{"compound": "CuSc3O6", "space_group": "R3", "method": "r²SCAN", "remark": "the magnetic order is undecided", "maximum local magnetic moment [Bohr magnetons]": 1.02, "spontaneous magnetization [T]": 0.21, "energetic preference for ferromagnetism over the lowest-lying alternative ordering [meV per magnetic atom]": 0.0}